1. gaseous Si(OH)(OEt)3⁺, doublet, cation of: triethoxy(hydroxy)silane: ωB97X-D3(BJ) Hirshfeld charge on the Si atom 0.61 e, Hirshfeld charge on the hydroxo ligand -0.07 e, least positive Hirshfeld charge on one ethoxo ligand 0.00 e, most positive Hirshfeld charge on one ethoxo ligand 0.47 e, Hirshfeld spin population on the Si atom 0.01, Hirshfeld spin population on the hydroxo ligand 0.01
2. gaseous SiH(OH)3⁺, doublet, cation of: trihydroxysilane: ωB97X-D3(BJ) Hirshfeld charge on the Si atom 0.76 e, Hirshfeld charge on the lone H on the central Si 0.20 e, Hirshfeld charge on each hydroxo ligand 0.01 e, Hirshfeld spin population on the Si atom 0.17, Hirshfeld spin population on the lone H on the central Si 0.65, Hirshfeld spin population on each hydroxo ligand 0.06